Calculated properties

| compound | symmetry | case | theory | remark | Si 2p E_B(defective) − E_B(pristine) in the initial-state picture for an atom 1.5 Å from the defect centre [eV] | Si 2p E_B(defective) − E_B(pristine) in the initial-state picture for an atom 1.6 Å from the defect centre [eV] | Si 2p E_B(defective) − E_B(pristine) in the initial-state picture for an atom 2.6 Å from the defect centre [eV] | initial-state chemical shift of the Si 2p binding energy with respect to the defect-free host, averaged over 2 atoms located 2.7 Å from the center of the defect [eV] | initial-state chemical shift of the Si 2p binding energy with respect to the defect-free host, averaged over 2 atoms located 3.4 Å from the center of the defect [eV] | Si 2p E_B(defective) − E_B(pristine) in the initial-state picture for an atom 3.6 Å from the defect centre [eV] |
|---|---|---|---|---|---|---|---|---|---|---|
| 4H-SiC | P63mc | Cl on C's site next to Si on C's site, 4H polytype, charge +1, on the C site with 4 Si at 1.88 to 1.90 Å and the C site with 4 Si at 1.89 Å | r2SCAN | such values missed their lab check; the frozen core may make Si's shifts 10 to 20% too large | 0.74 | -2.19 | -0.26 | -0.20 | 1.30 | -0.05 |